Computed values

compound & symmetry & system & method & remark & result & observed \\
\hline
lanthanum cobalt boride (LaCo12B6) & R-3m, rhombohedral & - & GGA-PBEsol & - & density of states N(E) averaged over approximately EF ± 0.4 eV 0.870 states/eV per atom; electron spin polarization in an energy window around EF -18.28 %; largest local magnetic moment (spin contribution) 0.809 Bohr magnetons & ordered moment 0.84 μB (for Co, 2 K, 18h site, conical structure, neutron diffraction) \\
ytterbium copper silicide (YbCu2Si2) & I4/mmm, tetragonal & (100) slab, 5.9 Å film & HSE & - & density of states N(E) averaged over approximately EF ± 0.2 eV 0.303 states/eV per atom & - \\
silver aluminum tin telluride (AgAlSnTe4) & I-4, tetragonal & silicon atom occupying an aluminum lattice site, 1 in 5 & HSE & - & calculated widest band gap in the vicinity of the Fermi level 1.134 eV; calculated ε(lowest unoccupied) − ε(highest occupied) 0.000 eV & - \\
CaCu2Ga3 & P6/mmm & Au substituting for Cu, 1 in 12 & r²SCAN & - & a-axis lattice constant 5.333 Å; lattice constant c 4.083 Å; ⟨d⟩ from the doped site to its 6 NNs 2.638 Å; atomic volume change ΔΩ/Ω0 1.395 % & - \\
Ba-Mg-In compound Ba5Mg4In4 & C2/m, monoclinic & (101) slab, 14.1 Å film & GGA-PBEsol & - & surface energy per unit area 0.61 J/m^2 & - \\
HfTiNi2Si2 & R3m & (11-20) surface, 4.0 Å film & r²SCAN & - & electron affinity χ 3.75 eV & - \\
Sn3GeSi8 & P3m1, trigonal & neutral tin-on-silicon antisite (site 8 of 8), 48-atom cell & GGA-PBEsol & - & calculated ε(lowest unoccupied) − ε(highest occupied) 0.000 eV & - \\
ordered Sc2CS0.5Te0.5 & Amm2, orthorhombic & - & HSE & - & calculated Eg 0.00 eV & - \\
NiTeO4 & Imma, orthorhombic & - & TASK & not the ground state & total magnetic moment per atom 0.33 μ_B/atom & - \\
BaRuAs & P4/nmm & - & r²SCAN & - & bulk modulus B 32 GPa & - \\
AcCN2F & P21/m, monoclinic & - & HSEsol & - & calculated widest band gap in the vicinity of the Fermi level 4.628 eV; calculated ε(lowest unoccupied) − ε(highest occupied) 4.628 eV & - \\
Ba-Ga compound BaGa4 & I4/mmm, tetragonal & (100) slab, 13.6 Å film & MGGAC & doubtful & density of states N(E) averaged over approximately EF ± 0.2 eV 0.389 states/eV per atom & - \\
TiCo4Al5 & P4/mmm & neutral Ti vacancy, 40-atom cell, from the pure elements & GGA-PBEsol & - & formation energy E_f 2.22 eV & - \\
CrFe3Ir4 & I4/mmm & - & PET-OMat-S (machine-learned potential) & - & G_VRH 189.2 GPa; Hill-averaged Young's modulus 448.2 GPa; elastic constant C11 386.2 GPa; elastic constant C12 131.2 GPa; elastic constant C13 167.8 GPa; elastic constant C33 432.5 GPa & - \\
Au-Cu-Sn compound Au3CuSn4 & P-3m1, trigonal & - & r²SCAN & - & a-axis lattice constant 4.302 Å; lattice constant c 21.77 Å & - \\
LaYO2Te(100) & I4mm, tetragonal & 4.0 Å film & GGA-PBEsol & - & surface energy per unit area 0.77 J/m^2 & - \\